Computed values

Substitutional phosphorus on the sulfur site (P_S) (3-fold site) in a sheet of Bi₂S₃ (8.33% P-doped) was studied in DFT (LDA) (remark: doubtful), where its electron work function equals 6.44 eV.
Substitutional nitrogen on the oxygen site (N_O) in BiY₂O₂ [I4/mmm] (biaxially strained by -0.75% in the ordered crystal's own (001) plane, 1 out of 10) was studied in DFT-PBEsol, where its substitutional energy equals 4.09 eV.
Within EAM (force field), a NiPtFe₂(110) slab [Pmmm] (8.5 Å thick film) is found to have an E_surf of 2.13 J m-2.
an ordered Sn₀.₅Ge₀.₅O₂(100) slab [Cmmm] (9.7 Å thick film) was studied in SevenNet-0 (machine-learned potential), where its E_surf equals 1.02 J m-2.